Calculated properties

- antiparallel bilayer of CdI2-type CaBr2 sliding from AbC AcB to AbC BaC stacking, sites labeled bottom to top, uppercase for anions and lowercase for cations: DFT-LDA (remark: not checked against measurements) second-order 2D elastic constant C11 of a single sheet 23.2 N/m, second-order 2D elastic constant C12 of a single sheet 4.5 N/m